Relaxed structures from a DFT study of these cases:
- HfCl4 adsorbed on a full inhibitor layer of CF3C2H4SH (bound by CF3C2H4SH → C3H4SF3* + ½ H2; 6.1 per nm²) on bare Cu(111)
- the reaction [C3H4F3S]* + HfCl4 → Cl* + [C3H4F3S]HfCl3 at a full inhibitor layer of CF3C2H4SH (bound by CF3C2H4SH → C3H4SF3* + ½ H2; 6.1 per nm²) on bare Cu(111)
- the reaction HfCl4 → HfCl3* + Cl* at a full inhibitor layer of CF3C2H4SH (bound by CF3C2H4SH → C3H4SF3* + ½ H2; 6.1 per nm²) on bare Cu(111)
- HfCl4 adsorbed on a full inhibitor layer of CF3C2H4SH (bound by CF3C2H4SH → C3H4SF3* + ½ H2; 6.1 per nm²), less one molecule per cell, on bare Cu(111)
- the reaction HfCl4 → HfCl3* + Cl* at a full inhibitor layer of CF3C2H4SH (bound by CF3C2H4SH → C3H4SF3* + ½ H2; 6.1 per nm²), less one molecule per cell, on bare Cu(111)
- the reaction [C3H4F3S]* + HfCl4 → Cl* + [C3H4F3S]HfCl3 at a full inhibitor layer of CF3C2H4SH (bound by CF3C2H4SH → C3H4SF3* + ½ H2; 6.1 per nm²), less one molecule per cell, on bare Cu(111)

They can include metastable forms and reference structures, such as a clean host or a free molecule. Learned potentials proposed many of the starting structures, and made any amorphous part.

A slab (C24Cu108F24H32S8), relaxed in r2SCAN+rVV10 with the first 54 atoms held:
196
Lattice="13.0813 0 0 -6.5407 11.3288 0 0 0 27.5" pbc="T T F"
Cu 2.907 0 6
Cu 7.267 0 6
Cu 11.628 0 6
Cu 0.727 1.259 6
Cu 5.087 1.259 6
Cu 9.448 1.259 6
Cu -1.454 2.518 6
Cu 2.907 2.518 6
Cu 7.267 2.518 6
Cu 0.727 3.776 6
Cu 5.087 3.776 6
Cu 9.448 3.776 6
Cu -1.454 5.035 6
Cu 2.907 5.035 6
Cu 7.267 5.035 6
Cu -3.634 6.294 6
Cu 0.727 6.294 6
Cu 5.087 6.294 6
Cu -1.454 7.553 6
Cu 2.907 7.553 6
Cu 7.267 7.553 6
Cu -3.634 8.811 6
Cu 0.727 8.811 6
Cu 5.087 8.811 6
Cu -5.814 10.07 6
Cu -1.453 10.07 6
Cu 2.907 10.07 6
Cu 1.454 0 8.055
Cu 5.814 0 8.055
Cu 10.174 0 8.055
Cu -0.727 1.259 8.055
Cu 3.634 1.259 8.055
Cu 7.994 1.259 8.055
Cu 1.454 2.518 8.055
Cu 5.814 2.518 8.055
Cu 10.174 2.518 8.055
Cu -0.727 3.776 8.055
Cu 3.634 3.776 8.055
Cu 7.994 3.776 8.055
Cu -2.907 5.035 8.055
Cu 1.454 5.035 8.055
Cu 5.814 5.035 8.055
Cu -0.727 6.294 8.055
Cu 3.634 6.294 8.055
Cu 7.994 6.294 8.055
Cu -2.907 7.553 8.055
Cu 1.454 7.553 8.055
Cu 5.814 7.553 8.055
Cu -5.087 8.811 8.055
Cu -0.727 8.811 8.055
Cu 3.634 8.811 8.055
Cu -2.907 10.07 8.055
Cu 1.454 10.07 8.055
Cu 5.814 10.07 8.055
Cu 2.175 1.235 10.1
Cu 6.532 1.24 10.101
Cu 10.906 1.23 10.093
Cu 0.005 2.507 10.108
Cu 4.338 2.508 10.139
Cu 8.684 2.506 10.096
Cu -2.176 3.782 10.09
Cu 2.173 3.777 10.099
Cu 6.531 3.774 10.099
Cu -0.004 5.022 10.102
Cu 4.356 5.016 10.095
Cu 8.712 5.022 10.079
Cu -2.191 6.284 10.143
Cu 2.169 6.29 10.134
Cu 6.529 6.278 10.138
Cu 4.36 7.55 10.094
Cu 8.722 7.543 10.099
Cu 0 7.556 10.094
Cu -2.178 8.792 10.095
Cu 2.182 8.799 10.1
Cu 6.541 8.789 10.094
Cu -4.371 10.054 10.132
Cu -0.012 10.066 10.139
Cu 4.351 10.059 10.143
Cu -2.186 11.326 10.094
Cu 2.17 11.32 10.078
Cu 6.536 11.319 10.101
Cu 2.913 0.04 12.147
Cu 0.719 1.202 12.144
Cu 5.092 1.209 12.146
Cu 9.464 1.29 12.098
Cu 11.616 2.509 12.103
Cu 9.465 3.727 12.098
Cu 0.719 3.815 12.147
Cu 5.091 3.813 12.149
Cu 2.909 4.979 12.143
Cu 0.736 6.288 12.142
Cu 5.099 6.287 12.145
Cu -1.446 7.585 12.146
Cu 2.916 7.614 12.148
Cu 7.277 7.586 12.144
Cu -3.623 8.731 12.143
Cu 0.735 8.761 12.145
Cu 5.095 8.764 12.142
Cu -5.802 10.061 12.141
Cu -1.442 10.064 12.146
Cu 7.293 0.059 12.154
Cu 11.601 0.08 12.192
Cu 2.893 2.51 12.162
Cu 7.3 2.51 12.165
Cu -1.481 4.936 12.186
Cu 7.294 4.959 12.153
Cu 9.453 6.24 12.157
Cu 2.913 10.107 12.155
S 1.329 2.508 13.924
S 5.782 2.513 13.908
S -0.748 6.27 13.897
S 3.587 6.3 13.897
S 7.917 6.28 13.914
S -2.958 10.045 13.897
S 1.385 10.07 13.911
S 5.804 10.074 13.9
H 3.117 1.633 15.288
H 7.549 1.644 15.306
H 3.114 3.406 15.275
H 7.538 3.422 15.293
H 1 5.359 15.28
H 9.685 5.369 15.282
H 5.331 5.456 15.323
H -3.379 7.142 15.279
H 5.321 7.229 15.287
H -1.208 9.161 15.296
H 3.167 9.226 15.293
H -1.222 10.934 15.306
H -5.545 11.023 15.273
H 3.149 10.999 15.27
C 2.484 2.519 15.369
C 6.915 2.53 15.378
C 0.346 6.225 15.392
C 4.693 6.34 15.381
C 9.064 6.261 15.368
H 0.953 7.131 15.356
H 7.509 9.252 15.375
C -1.847 10.042 15.379
C 2.528 10.108 15.368
C 6.892 10.152 15.398
H 5.395 1.656 16.638
C 1.639 2.526 16.63
C 6.041 2.533 16.619
H 5.397 3.411 16.635
H 7.545 5.41 16.642
C -0.527 6.157 16.632
C 8.22 6.263 16.628
C 3.827 6.36 16.625
H -1.237 6.982 16.649
H 3.194 7.246 16.647
C -2.712 10.027 16.624
C 1.682 10.123 16.626
C 6.017 10.228 16.635
H 1.011 10.98 16.631
H 0.994 1.65 16.666
H 0.999 3.406 16.659
H -1.103 5.23 16.658
H 3.174 5.488 16.662
H 7.611 7.164 16.694
H -3.344 9.141 16.651
H 1.069 9.225 16.7
H 5.305 9.403 16.655
H -3.365 10.898 16.658
H 5.443 11.156 16.655
C 2.456 2.529 17.899
C 6.813 2.533 17.914
F 9.843 5.103 17.909
C 0.248 6.233 17.925
C 9.041 6.19 17.89
C 4.626 6.363 17.904
C -1.91 10.029 17.902
C 2.501 10.203 17.889
C 6.79 10.155 17.93
F 3.304 11.289 17.902
F 3.268 1.452 17.979
F 7.618 1.456 18.021
F 3.269 3.606 17.973
F 7.621 3.607 18.02
F 5.424 5.276 18.004
F -3.222 7.264 18.013
F 1.052 7.32 17.976
F 5.452 7.432 17.975
F -1.087 8.959 17.976
F 3.318 9.128 18.018
F 7.59 9.068 17.986
F -1.111 11.115 17.996
F 1.062 5.164 18.086
F -5.476 11.223 18.088
F 1.681 2.532 18.984
F 5.996 2.534 18.969
F 8.274 6.155 18.979
F -0.56 6.276 18.983
F 3.84 6.385 18.979
F -2.695 10.012 18.978
F 5.979 10.118 18.986
F 1.734 10.245 18.977

A slab (C24Cu108F24H32S8), relaxed in r2SCAN+rVV10 with the first 54 atoms held:
196
Lattice="13.0813 0 0 -6.5407 11.3288 0 0 0 27.5" pbc="T T F"
Cu 2.907 0 6
Cu 7.267 0 6
Cu 11.628 0 6
Cu 0.727 1.259 6
Cu 5.087 1.259 6
Cu 9.448 1.259 6
Cu -1.454 2.518 6
Cu 2.907 2.518 6
Cu 7.267 2.518 6
Cu 0.727 3.776 6
Cu 5.087 3.776 6
Cu 9.448 3.776 6
Cu -1.454 5.035 6
Cu 2.907 5.035 6
Cu 7.267 5.035 6
Cu -3.634 6.294 6
Cu 0.727 6.294 6
Cu 5.087 6.294 6
Cu -1.454 7.553 6
Cu 2.907 7.553 6
Cu 7.267 7.553 6
Cu -3.634 8.811 6
Cu 0.727 8.811 6
Cu 5.087 8.811 6
Cu -5.814 10.07 6
Cu -1.453 10.07 6
Cu 2.907 10.07 6
Cu 1.454 0 8.055
Cu 5.814 0 8.055
Cu 10.174 0 8.055
Cu -0.727 1.259 8.055
Cu 3.634 1.259 8.055
Cu 7.994 1.259 8.055
Cu 1.454 2.518 8.055
Cu 5.814 2.518 8.055
Cu 10.174 2.518 8.055
Cu -0.727 3.776 8.055
Cu 3.634 3.776 8.055
Cu 7.994 3.776 8.055
Cu -2.907 5.035 8.055
Cu 1.454 5.035 8.055
Cu 5.814 5.035 8.055
Cu -0.727 6.294 8.055
Cu 3.634 6.294 8.055
Cu 7.994 6.294 8.055
Cu -2.907 7.553 8.055
Cu 1.454 7.553 8.055
Cu 5.814 7.553 8.055
Cu -5.087 8.811 8.055
Cu -0.727 8.811 8.055
Cu 3.634 8.811 8.055
Cu -2.907 10.07 8.055
Cu 1.454 10.07 8.055
Cu 5.814 10.07 8.055
Cu 0 0.002 10.132
Cu 2.164 1.227 10.111
Cu 6.536 1.235 10.098
Cu 10.911 1.222 10.095
Cu 0.002 2.5 10.104
Cu 4.359 2.51 10.111
Cu 8.686 2.508 10.085
Cu -2.174 3.777 10.088
Cu 2.168 3.783 10.095
Cu 6.523 3.769 10.087
Cu 0.001 5.005 10.109
Cu 4.36 5.011 10.106
Cu 8.714 5.03 10.081
Cu -2.188 6.282 10.128
Cu 2.164 6.287 10.138
Cu 6.523 6.292 10.123
Cu 0.002 7.55 10.086
Cu 4.353 7.543 10.081
Cu 8.722 7.548 10.12
Cu -2.184 8.796 10.103
Cu 2.182 8.798 10.098
Cu 6.548 8.798 10.106
Cu -4.369 10.054 10.145
Cu -0.019 10.06 10.142
Cu 4.348 10.064 10.125
Cu -2.187 11.324 10.091
Cu 2.168 11.315 10.076
Cu 5.099 1.237 12.137
Cu 9.457 1.284 12.075
Cu 2.927 2.515 12.079
Cu 7.29 2.514 12.142
Cu 11.596 2.491 12.092
Cu 9.449 3.74 12.082
Cu 7.259 4.985 12.093
Cu 5.077 6.287 12.145
Cu -1.438 7.602 12.121
Cu 2.9 7.605 12.141
Cu 0.724 8.746 12.141
Cu 5.065 8.766 12.094
Cu 2.925 0.067 12.168
Cu 7.28 0.052 12.154
Cu 11.598 0.052 12.214
Cu 0.741 1.256 12.228
Cu 0.746 3.767 12.177
Cu 5.096 3.791 12.197
Cu -1.467 4.918 12.168
Cu 2.904 4.967 12.154
Cu -3.596 6.25 12.158
Cu 0.706 6.265 12.152
Cu 7.253 7.581 12.173
Cu -3.619 8.753 12.176
Cu -5.782 10.081 12.165
Cu -1.457 10.085 12.165
Cu 2.906 10.106 12.151
S -0.928 6.265 13.888
S 3.538 6.29 13.902
S 8.051 6.37 13.9
S 1.406 9.989 13.902
S 5.837 10.069 13.898
S 5.931 2.581 13.997
S -3 10.09 13.954
S 0.768 2.591 14.093
H 8.577 1.606 14.4
H 3.148 2.201 14.512
H 7.617 4.002 14.941
C 2.338 2.682 15.068
H 0.81 5.152 15.109
F 10.057 3.597 15.24
H 2.589 3.739 15.18
H 5.302 5.32 15.216
H 3.149 8.977 15.23
H -1.169 9.179 15.236
C 7.215 3.042 15.265
C 0.215 6.041 15.319
C 4.702 6.223 15.34
H 0.869 6.915 15.35
H 5.349 7.101 15.269
H -3.296 7.233 15.324
H -1.212 10.957 15.32
H -0.163 0.493 15.424
C 8.312 1.999 15.39
C 2.51 9.848 15.384
C -1.812 10.049 15.386
H -5.433 10.575 15.372
H 3.13 10.744 15.391
C 8.708 7.117 15.462
H 8.244 8.1 15.544
C 6.574 10.75 15.45
H 8 1.162 16.015
F 10.569 1.617 15.954
C 9.592 2.546 15.963
H 1.996 0.925 16.247
H 6.671 3.169 16.202
C 2.131 1.992 16.405
H -1.267 5.009 16.5
H 8.903 5.272 16.572
H 3.196 5.352 16.621
C -0.623 5.888 16.574
H 7.295 5.985 16.637
C 3.879 6.2 16.614
C 8.359 6.215 16.631
C 1.636 9.736 16.621
H 4.88 10.145 16.634
H 0.858 10.5 16.613
F 4.475 1.854 16.723
H -1.255 6.761 16.731
H 3.283 7.106 16.716
H 1.134 8.77 16.668
H 6.244 9.037 16.743
H -3.234 9.087 16.705
C -2.604 9.973 16.678
C 5.965 10.087 16.667
H -3.257 10.834 16.789
H 1.245 2.361 16.922
F 9.461 2.98 17.229
C 3.301 2.156 17.338
F 1.01 4.628 17.729
F 3.422 3.412 17.796
F 5.56 5.026 17.81
C 0.219 5.725 17.811
C 4.726 6.094 17.855
F -0.95 8.823 17.923
C -1.75 9.92 17.919
C 2.388 9.916 17.916
C 6.388 10.76 17.95
F 12.538 0.724 17.986
F 1.05 6.777 18.001
C 8.677 6.816 17.977
F 5.521 7.179 18.008
F -0.932 10.989 18.024
F 3.011 11.117 17.958
F 8.125 8.038 18.134
F 3.348 8.976 18.076
F -5.347 10.763 18.091
F -3.072 6.979 18.15
F 3.201 1.357 18.409
F -0.526 5.599 18.909
F 3.984 5.982 18.955
F 8.24 6.04 18.971
F 1.583 9.844 18.975
F -2.495 9.871 19.023
F 5.876 10.151 19.021

A slab (C24Cl4Cu108F24H32HfS8), relaxed in r2SCAN+rVV10 with the first 54 atoms held:
201
Lattice="13.0813 0 0 -6.5407 11.3288 0 0 0 30" pbc="T T F"
Cu 2.907 0 6
Cu 7.267 0 6
Cu 11.628 0 6
Cu 0.727 1.259 6
Cu 5.087 1.259 6
Cu 9.448 1.259 6
Cu -1.454 2.518 6
Cu 2.907 2.518 6
Cu 7.267 2.518 6
Cu 0.727 3.776 6
Cu 5.087 3.776 6
Cu 9.448 3.776 6
Cu -1.454 5.035 6
Cu 2.907 5.035 6
Cu 7.267 5.035 6
Cu -3.634 6.294 6
Cu 0.727 6.294 6
Cu 5.087 6.294 6
Cu -1.454 7.553 6
Cu 2.907 7.553 6
Cu 7.267 7.553 6
Cu -3.634 8.811 6
Cu 0.727 8.811 6
Cu 5.087 8.811 6
Cu -5.814 10.07 6
Cu -1.453 10.07 6
Cu 2.907 10.07 6
Cu 1.454 0 8.056
Cu 5.814 0 8.056
Cu 10.174 0 8.056
Cu -0.727 1.259 8.056
Cu 3.634 1.259 8.056
Cu 7.994 1.259 8.056
Cu 1.454 2.518 8.056
Cu 5.814 2.518 8.056
Cu 10.174 2.518 8.056
Cu -0.727 3.776 8.056
Cu 3.634 3.776 8.056
Cu 7.994 3.776 8.056
Cu -2.907 5.035 8.056
Cu 1.454 5.035 8.056
Cu 5.814 5.035 8.056
Cu -0.727 6.294 8.056
Cu 3.634 6.294 8.056
Cu 7.994 6.294 8.056
Cu -2.907 7.553 8.056
Cu 1.454 7.553 8.056
Cu 5.814 7.553 8.056
Cu -5.087 8.811 8.056
Cu -0.727 8.811 8.056
Cu 3.634 8.811 8.056
Cu -2.907 10.07 8.056
Cu 1.454 10.07 8.056
Cu 5.814 10.07 8.056
Cu 2.192 1.237 10.052
Cu 6.539 1.235 10.084
Cu 10.872 1.247 10.056
Cu -0.01 2.522 10.08
Cu 4.382 2.531 10.126
Cu 8.697 2.498 10.112
Cu -2.181 3.775 10.083
Cu 2.161 3.754 10.084
Cu 6.521 3.777 10.137
Cu 0.01 5.021 10.097
Cu 4.365 5.013 10.116
Cu 8.724 5.021 10.083
Cu 2.18 6.305 10.124
Cu 6.561 6.278 10.104
Cu 8.725 7.541 10.083
Cu -0.022 7.558 10.125
Cu 4.36 7.551 10.123
Cu -2.182 8.793 10.122
Cu 2.178 8.784 10.133
Cu 6.53 8.786 10.141
Cu 4.337 10.04 10.135
Cu -0.008 10.073 10.116
Cu -2.207 11.319 10.115
Cu 2.175 11.281 10.105
Cu 6.54 11.283 10.051
Cu -2.169 6.308 10.155
Cu -4.384 10.063 10.16
Cu 0.729 1.24 12.007
Cu 11.636 0.033 12.059
Cu 5.063 1.224 12.112
Cu 9.467 1.223 12.091
Cu 2.911 2.493 12.064
Cu 7.256 2.515 12.138
Cu 11.624 2.463 12.099
Cu 9.457 3.732 12.096
Cu -1.46 4.957 12.108
Cu 2.802 4.961 12.074
Cu -3.604 6.263 12.134
Cu 0.727 6.304 12.13
Cu 5.187 6.341 12.089
Cu -3.689 8.785 12.121
Cu 0.694 8.855 12.129
Cu -1.428 10.129 12.139
Cu 2.879 0.029 12.215
Cu 7.263 0.015 12.155
Cu 0.713 3.712 12.189
Cu 7.31 4.953 12.155
Cu 2.985 7.483 12.246
Cu 7.299 7.568 12.159
Cu 5.123 8.831 12.237
Cu 7.24 10.067 12.231
Cu 2.924 10.011 12.264
Cu 5.032 3.869 12.374
Cu -1.485 7.664 12.353
S 5.847 2.363 13.918
S 4.11 5.613 13.857
S -0.666 6.127 13.88
S 8.083 6.158 13.927
S 2.036 8.547 13.978
S -2.385 9.315 13.959
Cl 8.69 0.415 14.06
S 5.951 9.996 14.24
S 1.993 0.474 14.305
Cl 10.732 2.966 14.329
Hf -0.447 1.288 14.482
Cl 0.908 3.343 14.56
H 7.881 2.766 15.135
H 9.96 5.243 15.148
H 3.324 2.33 15.167
H 1.306 5.631 15.189
H 7.156 8.209 15.302
C 6.848 2.625 15.45
H 5.886 5.253 15.414
C 9.209 5.991 15.394
C 0.365 6.126 15.419
H 3.54 9.859 15.357
C 3.062 1.339 15.533
C 4.984 5.859 15.462
H 5.29 6.905 15.475
H -3.383 6.962 15.483
H -1.18 7.985 15.54
C -1.502 9.021 15.544
H -0.624 9.668 15.529
H 3.972 0.735 15.57
H 0.581 7.174 15.602
C 2.914 8.992 15.551
C 6.91 9.218 15.639
H -5.247 9.795 15.699
H 3.549 8.132 15.755
H 6.458 3.538 15.887
H 6.843 0.526 15.969
H -0.795 4.511 16.296
C 6.719 1.494 16.453
H 3.638 4.513 16.478
H 7.901 4.671 16.481
C -0.394 5.488 16.566
C 4.084 5.496 16.625
C 8.405 5.622 16.624
H 1.433 10.197 16.562
H 3.268 6.209 16.74
C 1.951 9.25 16.697
C -2.403 9.292 16.736
H -2.856 10.281 16.692
Cl 12.09 1.229 16.768
H 1.549 2.159 16.822
H 1.203 8.465 16.795
H -3.207 8.56 16.807
C 2.309 1.383 16.851
H -1.225 6.118 16.874
H 7.652 6.373 16.853
C 6.108 9.242 16.927
H 1.799 0.444 17.043
H 5.757 1.514 16.962
F 9.026 1.538 16.983
H 5.411 8.413 16.983
H 5.529 10.158 17.013
C 7.789 1.621 17.515
F 1.387 4.299 17.583
F 10.075 4.384 17.745
C 0.475 5.286 17.782
F 3.937 2.74 17.895
F 5.765 4.475 17.941
C 9.248 5.443 17.863
C 4.831 5.45 17.939
C -1.619 9.228 18.025
C 2.648 9.306 18.039
C 3.136 1.664 18.07
F 1.192 6.39 18.092
F -3.047 6.521 18.1
F -0.908 8.08 18.125
F -0.715 10.225 18.091
F 3.487 10.356 18.131
F 7.718 2.802 18.153
F 5.51 6.594 18.18
F 7.82 8.149 18.177
F 3.392 8.193 18.249
C 6.948 9.185 18.18
F -5.374 10.295 18.335
F 3.959 0.642 18.383
F 7.688 0.664 18.443
F -0.24 4.951 18.854
F 8.498 5.263 18.949
F 4.013 5.248 18.968
F 1.779 9.386 19.046
F 2.367 1.897 19.134
F -2.406 9.306 19.096
F 6.189 9.073 19.268

A slab (C24Cl4Cu108F24H32HfS8), relaxed in r2SCAN+rVV10 with the first 54 atoms held:
201
Lattice="13.0813 0 0 -6.5407 11.3288 0 0 0 30" pbc="T T F"
Cu 2.907 0 6
Cu 7.267 0 6
Cu 11.628 0 6
Cu 0.727 1.259 6
Cu 5.087 1.259 6
Cu 9.448 1.259 6
Cu -1.454 2.518 6
Cu 2.907 2.518 6
Cu 7.267 2.518 6
Cu 0.727 3.776 6
Cu 5.087 3.776 6
Cu 9.448 3.776 6
Cu -1.454 5.035 6
Cu 2.907 5.035 6
Cu 7.267 5.035 6
Cu -3.634 6.294 6
Cu 0.727 6.294 6
Cu 5.087 6.294 6
Cu -1.454 7.553 6
Cu 2.907 7.553 6
Cu 7.267 7.553 6
Cu -3.634 8.811 6
Cu 0.727 8.811 6
Cu 5.087 8.811 6
Cu -5.814 10.07 6
Cu -1.453 10.07 6
Cu 2.907 10.07 6
Cu 1.454 0 8.056
Cu 5.814 0 8.056
Cu 10.174 0 8.056
Cu -0.727 1.259 8.056
Cu 3.634 1.259 8.056
Cu 7.994 1.259 8.056
Cu 1.454 2.518 8.056
Cu 5.814 2.518 8.056
Cu 10.174 2.518 8.056
Cu -0.727 3.776 8.056
Cu 3.634 3.776 8.056
Cu 7.994 3.776 8.056
Cu -2.907 5.035 8.056
Cu 1.454 5.035 8.056
Cu 5.814 5.035 8.056
Cu -0.727 6.294 8.056
Cu 3.634 6.294 8.056
Cu 7.994 6.294 8.056
Cu -2.907 7.553 8.056
Cu 1.454 7.553 8.056
Cu 5.814 7.553 8.056
Cu -5.087 8.811 8.056
Cu -0.727 8.811 8.056
Cu 3.634 8.811 8.056
Cu -2.907 10.07 8.056
Cu 1.454 10.07 8.056
Cu 5.814 10.07 8.056
Cu 6.526 11.278 10.042
Cu 2.204 1.238 10.081
Cu 6.527 1.231 10.074
Cu 10.891 1.245 10.068
Cu -0.011 2.533 10.08
Cu 4.37 2.524 10.124
Cu 8.696 2.49 10.084
Cu 2.18 3.774 10.118
Cu 6.533 3.78 10.109
Cu 10.906 3.757 10.082
Cu 0.016 5.017 10.103
Cu 4.373 5.017 10.127
Cu 8.716 5.029 10.072
Cu 2.197 6.285 10.131
Cu 6.542 6.274 10.133
Cu -0.011 7.538 10.122
Cu 4.376 7.538 10.134
Cu 8.717 7.538 10.084
Cu -2.19 8.777 10.097
Cu 2.169 8.791 10.105
Cu 6.538 8.796 10.137
Cu 4.333 10.033 10.139
Cu -0.018 10.072 10.1
Cu -2.218 11.321 10.125
Cu 2.173 11.284 10.093
Cu -2.175 6.29 10.152
Cu -4.387 10.094 10.173
Cu 0.715 1.215 11.963
Cu 9.445 3.73 12.049
Cu 7.245 0.014 12.135
Cu 11.638 0.013 12.069
Cu 5.062 1.195 12.13
Cu 9.458 1.252 12.061
Cu 2.907 2.468 12.104
Cu 7.261 2.506 12.095
Cu -1.477 4.919 12.102
Cu 0.783 6.276 12.137
Cu 9.456 6.257 12.147
Cu 7.274 7.559 12.145
Cu -3.733 8.805 12.082
Cu 0.68 8.868 12.107
Cu -1.464 10.102 12.097
Cu 11.64 2.455 12.158
Cu 0.746 3.721 12.185
Cu 5.079 3.797 12.245
Cu 2.917 4.968 12.169
Cu 7.297 4.954 12.168
Cu 5.157 6.299 12.189
Cu 2.962 7.561 12.152
Cu 5.127 8.826 12.235
Cu -1.449 7.566 12.286
Cu 2.91 10.032 12.252
Cu 7.25 10.092 12.269
Cu 2.866 0.036 12.467
S -2.312 9.048 13.821
S 5.87 2.386 13.912
S -0.615 5.996 13.857
Cl 8.762 0.307 13.995
S 3.969 5.792 14.019
S 8.094 6.053 13.971
S 1.96 8.435 13.954
S 6.037 9.927 14.267
Cl 11.122 2.652 14.416
Cl 1.367 3.215 14.455
Hf 0.034 1.104 14.57
H 8.123 2.568 14.825
S 2.373 0.227 14.916
H 9.562 4.545 15.19
C 7.127 2.644 15.254
H 4.872 3.99 15.341
H 1.265 5.507 15.269
H -3.043 6.237 15.348
H 6.952 7.968 15.287
H -0.501 8.82 15.339
H 3.477 9.801 15.287
C 9.192 5.55 15.386
C -1.435 9.379 15.395
H -1.203 10.444 15.405
C 4.765 5.06 15.5
C 0.302 5.979 15.452
C 2.878 8.917 15.492
H 6.954 3.659 15.594
H 5.755 5.519 15.552
H 0.478 7.027 15.671
H 3.54 8.067 15.661
C 6.816 8.98 15.669
H -5.287 9.443 15.802
H 6.916 0.621 15.943
H 3.175 2.261 15.972
H 4.334 0.929 16.054
C 3.289 1.198 16.188
H -0.911 4.351 16.23
C 6.9 1.631 16.354
C -0.505 5.313 16.546
H -2.629 7.933 16.474
H 1.345 10.055 16.512
C -2.316 8.971 16.557
H -3.217 9.583 16.569
H 7.628 4.895 16.735
C 3.94 5.335 16.747
C 8.418 5.639 16.688
C 1.923 9.141 16.652
Cl -0.603 1.11 16.836
H 5.944 1.793 16.847
H 3.127 4.618 16.846
H -1.329 5.951 16.847
H 3.5 6.332 16.75
H 7.951 6.613 16.801
H 1.226 8.313 16.764
C 5.961 9.028 16.924
F 9.196 1.605 16.956
H 5.296 8.172 16.974
H 5.353 9.928 16.952
C 7.941 1.685 17.444
C 2.786 0.831 17.576
F 1.124 3.975 17.604
H 1.726 1.057 17.673
F 10.029 4.319 17.822
C 0.326 5.054 17.778
H -3.639 11.096 17.768
C 9.252 5.414 17.928
C -1.617 9.125 17.885
F -0.92 10.281 17.941
F 5.479 4.074 18.025
C 4.791 5.237 17.987
F 5.731 6.217 18.017
C 2.604 9.248 17.998
F 1.149 6.092 18.066
F -0.731 8.127 18.093
F 3.451 10.292 18.065
F 7.858 2.823 18.151
F -2.991 6.456 18.166
C 6.748 9.047 18.215
F 7.776 0.671 18.306
F 3.327 8.132 18.268
F 7.729 8.111 18.25
F -5.708 10.224 18.408
F 4.808 1.415 18.702
C 3.462 1.532 18.725
F 3.187 2.848 18.744
F -0.422 4.823 18.856
F -2.475 9.125 18.908
F 8.489 5.284 19.011
F 1.716 9.381 18.983
F 4.08 5.345 19.104
F 5.956 8.838 19.267
F 3.041 1.021 19.89
